crystal & space group & functional & remark & result \\
\hline
Sc2CuZn & P4/mmm & DFT-r2SCAN & - & imaginary part of the interband dielectric function at 3 eV 9.7; imaginary part of the interband dielectric function at 5 eV 8.4 \\
HfPd9Cu2 & P4/mmm & DFT-r2SCAN & metallic, and in good metals electrons carry most of the heat & K/G 3.17; speed of longitudinal sound waves 4.63 km/s; shear wave velocity 2.18 km/s; average sound velocity 2.46 km/s; Debye temperature θ$_D$ 298 K; theoretical minimum κ$_L$ 0.83 W m⁻¹ K⁻¹ \\
Ba2CrNpS6 & C2/m & DFT-r2SCAN & - & magnetization M 0.00 μB/atom \\
GaIr$_2$Ta & I4/mmm & DFT-r2SCAN & - & C$_{11}$ 354 GPa; C$_{12}$ 263 GPa; C$_{13}$ 198 GPa; C$_{33}$ 476 GPa; C$_{44}$ 86.6 GPa; C$_{66}$ 203 GPa \\